[r2SCAN+rVV10] α-cristobalite SiO2(101) with 4.9 single Si-OH groups per nm², reaction O-HfBr3* + H2S → O-HfBr2(SH)* + HBr (co-reactant's ligand exchange; following O-H* + HfBr4 → O-HfBr3* + HBr; the grafted Hf is bonded to one O and one OH of the surface), in-plane supercell area 1.63 nm² (remark: this method missed its lab check on barriers): activation barrier (from the adsorbed state) = 0.96 eV, transition-state energy (relative to the separated reactants) = 0.44 eV, reverse barrier (from the adsorbed products) = 0.12 eV, overall barrier (largest rise from any state to a later one, desorption included) = 1.20 eV
[HSE06-D3(BJ)//r2SCAN+rVV10] chlorine-passivated silicon (001) 2×1 surface at −1.5% strain parallel to the surface, reaction H2(g) + Cl* → H* + HCl(g) (exchange with a surface group; the two bonds swap partners) at a surface Si atom, in-plane supercell area 2.29 nm² (remark: not checked against measurements): activation barrier (from the adsorbed state) = 2.05 eV, transition-state energy (relative to the separated reactants) = 2.00 eV, reverse barrier (from the adsorbed products) = 1.44 eV
[optB88-vdW//r2SCAN+rVV10] m-ZrO2(-111) hydroxylated with 4.5 bridging OH nm⁻², reaction O-H* + Hf(NMe2)4 → O-Hf(NMe2)3* + HNMe2 (Hf(NMe2)4 = tetrakis(dimethylamido)hafnium), in-plane cell area 1.33 nm² (remark: r2SCAN+rVV10 missed its lab check on barriers; includes a rearrangement of the surface): activation barrier (from the adsorbed state) = 0.52 eV
[optB88-vdW//r2SCAN+rVV10] Ge(100)-(2×1) with H-Ge-Ge-H surface dimers (one H per dimer atom), reaction Ge-H* + SiH3Cl → Ge-SiH3* + HCl, in-plane cell area 1.28 nm² (remark: r2SCAN+rVV10 missed its lab check on barriers): activation barrier (from the adsorbed state) = 1.56 eV, transition-state energy (relative to the separated reactants) = 1.23 eV
[ωB97M-V//r2SCAN+rVV10] α-AlF3(01-12) with a single AlF3 ad-unit, ligand transfer F* + AlH(CH3)2 → H* + AlF(CH3)2, which hands H to the added Al atom (originally bonded to 5 F), 1.92 nm² slab cell (remark: r2SCAN+rVV10 missed its lab check on barriers; a lower path may exist; no saddle was found; the barrier may be largely the molecule's release from another site): activation barrier (from the adsorbed state) = 2.15 eV
[HSE06-D3(BJ)//r2SCAN+rVV10] 2×1-reconstructed Si(001) with rebonded SB steps, otherwise H-terminated, reaction AsH3(g) → AsH2* + H* (dissociative adsorption; AsH2 goes to the Si atom and H to the Ge atom) at two neighbouring rebonded atoms at a step's foot (bare Si and bare Ge), in-plane supercell area 4.73 nm² (remark: r2SCAN+rVV10 missed its lab check on barriers): activation barrier (from the adsorbed state) = 0.07 eV, transition-state energy (relative to the separated reactants) = -1.01 eV, reverse barrier = 1.54 eV
[optB88-vdW//r2SCAN+rVV10] clean copper (111) surface, reaction SiMe2(nBu)(NMe2) → SiMe2(nBu)* + NMe2* (SiMe2(nBu)(NMe2) = butyl(dimethylamino)dimethylsilane), in-plane cell area 1.48 nm² (remark: r2SCAN+rVV10 missed its lab check on barriers): activation barrier (from the adsorbed state) = 1.92 eV, transition-state energy (relative to the separated reactants) = 0.77 eV
[r2SCAN+rVV10] (0001)-oriented β-Si3N4 covered by OH and NH species at respective areal densities of 6.0 and 6.0 per nm², etch step (*N)2(*NH)SiF + H2O(g) → (*N)(*NH)SiF(OH) + *NH (H2O breaking the Si-N back bond (to *N)), A_cell = 1.50 nm² (remark: this method missed its lab check on barriers; a higher saddle may lie on the way; the saddle covers only a later part of the step; the saddle may be that of another motion; the surface is metastable, as it has a lower form): activation barrier (from the adsorbed state) = 1.78 eV, transition-state energy (relative to the separated reactants) = 1.20 eV
[r2SCAN+rVV10] unmodified (10-10) surface of B4-type (wurtzite) ZnO, ligand transfer O* + SO2Cl2 → O-SO2Cl* + Cl*, which hands Cl to a top Zn atom (originally bonded to 3 O), 1.34 nm² slab cell (remark: not checked against measurements): activation barrier (from the adsorbed state) = 0.43 eV, transition-state energy (relative to the separated reactants) = -0.38 eV, reverse barrier = 2.74 eV, overall barrier (largest rise from any state to a later one) = 0.43 eV
[RPBE//r2SCAN+rVV10] clean ruthenium (10-10) surface, reaction SiMe3(NMe2) → C5H14NSi* + H* (by C-H scission; SiMe3(NMe2) = (dimethylamino)trimethylsilane), in-plane cell area 0.92 nm² (remark: r2SCAN+rVV10 missed its lab check on barriers; its electronic state is in doubt; r2SCAN+rVV10's magnetism here may be an artefact): activation barrier (from the adsorbed state) = 0.44 eV, transition-state energy (relative to the separated reactants) = 0.60 eV
[rev-vdW-DF2 on r2SCAN+rVV10 geometries] amorphous HfO2, reaction Hf-O + H2O → Hf-OH + H-O of one molecule with one Hf-O bond, at the bond with the lowest transition state found (remark: barely checked against measurements; a learned potential made the glass; probably about 0.2 eV too low, to judge by coupled cluster on molecules; the search is unsure in glasses with a metal; the molecule may have easier ways to react; the attacked bond doesn't fully break): activation barrier (from the molecule's lowest state beside the bond) = 0.21 eV
[HSE06-D3(BJ)//r2SCAN+rVV10] otherwise clean In0.25Ga0.75N(10-10), reaction H* + H* → H2(g) (recombinative desorption) at two bonded surface atoms (Ga-H and N-H), 1.39 nm² cell (remark: r2SCAN+rVV10 missed its lab check on barriers; one random arrangement of the alloy): activation barrier = 2.46 eV, reverse barrier (from the adsorbed products) = 0.66 eV
[rev-vdW-DF2//r2SCAN+rVV10] bare TiN(100) surface, reaction Ru(EtCp)2 → C14H17Ru* + H* (by C-H scission, on the surface's metal atoms; Ru(EtCp)2 = bis(ethylcyclopentadienyl)ruthenium) at a full inhibitor layer of 1,3-dimethylimidazol-2-ylidene (bound by IMe → C5H7N2* + ½ H2; 3.4 per nm²), in-plane cell area 1.78 nm² (remark: not checked against measurements; its electronic state is in doubt): activation barrier (from the adsorbed state) = 2.07 eV
[rev-vdW-DF2//r2SCAN+rVV10] clean Si0.75Ge0.25(001)-(2×1) surface, reaction Si2H6(g) → Si2H5* + H* (dissociative adsorption) at the two atoms of one dimer (bare Si and bare Si), in-plane supercell area 2.41 nm² (remark: r2SCAN+rVV10 missed its lab check on barriers; one random arrangement of the alloy): activation barrier (from the adsorbed state) = 0.28 eV, transition-state energy (relative to the separated reactants) = -0.31 eV, reverse barrier = 1.92 eV, overall barrier (largest rise from any state to a later one) = 0.28 eV
[RPBE//r2SCAN+rVV10] fluorinated α-Al2O3(0001) with 15.3 F/nm², ligand transfer F* + Hacac → acac* + HF, which hands acac to a top Al atom (originally bonded to 3 O and 3 F), 1.37 nm² slab cell (remark: r2SCAN+rVV10 missed its lab check on barriers; a higher saddle may lie on the way; a lower path may exist; a surface atom is also pulled from its site; the saddle may be that of another motion): activation barrier (from the adsorbed state) = 1.72 eV, transition-state energy (relative to the separated reactants) = 2.02 eV, reverse barrier (from the adsorbed products) = 0.02 eV
[ωB97M-V//r2SCAN+rVV10 with a CCSD(T) cluster correction] otherwise H-covered 4H-SiC(000-1) with bilayer steps, reaction C2H5* → H* + C2H4(g) (β-hydride elimination; the group's β H atom goes to the Si atom that bore the alkyl) at two neighbouring atoms of a step's edge (Si-C2H5 and Si-H), 2.62 nm² cell (remark: not checked against measurements): activation barrier = 3.62 eV, reverse barrier (from the adsorbed products) = 2.63 eV
[rev-vdW-DF2//r2SCAN+rVV10] bare W(110), reaction RuO4 → RuO3* + O* (dissociative adsorption), 1.13 nm² cell (remark: r2SCAN+rVV10 missed its lab check on barriers; a higher saddle may lie on the way; a lower path may exist; a structure isn't fully relaxed; its electronic state is in doubt; other bonds change too; the path was followed in a higher electronic state; the saddle covers only a later part of the step): activation barrier (from the start of the path) = 3.52 eV
[r2SCAN+rVV10] clean molybdenum (110) surface, reaction BuCN → C5H8N* + H* (by C-H scission; BuCN = pentanenitrile), in-plane cell area 1.12 nm² (remark: this method missed its lab check on barriers): activation barrier (from the adsorbed state) = 0.79 eV, transition-state energy (relative to the separated reactants) = -2.96 eV